With HSE06, we obtain for a neutral Ga_Al center (site 2 of 3) in monoclinic Ga₃Al₄BN₈ (space group Cm) (32-atom cell, from the pure elements) a formation energy of 2.01 eV.
With r2SCANh, we obtain for a Ga_Sn center in tetragonal RbSn₂Cl₅ (space group I4/mcm) (12.5% Ga) (remark: doubtful) a calculated widest gap near the Fermi level of 2.006 eV.
With vdW-DF-cx, we obtain for a neutral Cs interstitial in CsMg4As3 (space group P4/mmm) (32-atom cell, from the pure elements) a formation energy of 2.27 eV.
With BLYP, we obtain for the tetragonal LaRh₄Sn₆ (001) surface (space group I4̄2m) (9.6 Å film) (remark: doubtful: it includes the strain energy of another functional's geometry) a surface energy of 0.50 J/m2.